Calculated properties

InGaZnO4 in the amorphous phase, O atom (of a hydroxyl; neighbours Zn at 2.09 Å (which has 5 O), In at 2.18 Å (6 O), Zn at 2.28 Å (4 O); H at 0.972 Å; 0.97 Å from the defect) at interstitial H (charge -1; as a hydroxyl; nearest metals Zn at 2.6 Å, Zn at 2.7 Å, In at 2.7 Å, Ga at 3.1 Å and Ga at 3.3 Å) by LAK on r2SCAN geometries (remark: such values missed their lab check; a learned potential made the glass; metals trap two of the electrons, and in HSE06 such forms are almost never as stable as charge +1; includes a lasting rearrangement of the glass) => nuclear quadrupole coupling constant C_Q of ¹⁷O -6.29 MHz, EFG asymmetry parameter η 0.35
Ru(0001), with a quarter layer of O in hcp hollows (2×2), I atom (bonded to Si, and to Ru of the surface) of intact adsorbed SiH2I2, coverage 0.99 per nm² by r2SCAN ΔSCF on r2SCAN+rVV10 geometries (remark: its lab check passed, but had no case like this; at best metastable, as a reacted form is lower) => BE(I 3d5/2) relative to the Fermi edge with single-line experimental calibration 619.35 eV
monoclinic HfO2, defect pair of O-site F and an O vacancy defect, O sites: CN = 3 to Hf, d_avg = 2.08 Å, and CN = 3 to Hf, d_avg = 2.08 Å, M = 0 μB (q = +3), 1 μB (q = +2) by DD-r2SCAN (remark: the pair isn't bound at some charges; such values missed their lab check) => vertical photoluminescence energy for electron capture at charge +3 1.33 eV, E_abs for electron photoemission to the conduction band from q = +2 (vertical) 4.02 eV
alpha-cristobalite SiO2 (101) surface, single silanol coverage 4.9 /nm², reaction O-MoCl4* + H2O → O-MoCl3(OH)* + HCl (co-reactant's ligand exchange; following O-H* + MoCl5 → O-MoCl4* + HCl; the grafted Mo is bonded to one O of the surface), A = 1.63 nm² per surface cell by transition-state theory on HSE06-D3(BJ)//r2SCAN+rVV10 with a CCSD(T) cluster correction (remark: r2SCAN+rVV10 missed its lab check on barriers; a lower path may exist; the products lie above the transition state) => log10 of the reaction rate per free site in s⁻¹ from the gas at 1 Torr and 200 °C 0.4, log10 of the reaction rate per free site in s⁻¹ from the gas at 1 Torr and 300 °C 0.5, log10 of the reaction rate per free site in s⁻¹ from the gas at 1 Torr and 400 °C 0.6, log10 k (s⁻¹) for barrier crossing from the adsorbed state, 100 °C -0.9, log10 k (s⁻¹) for barrier crossing from the adsorbed state, 200 °C 1.9, log10 k (s⁻¹) for barrier crossing from the adsorbed state, 300 °C 3.7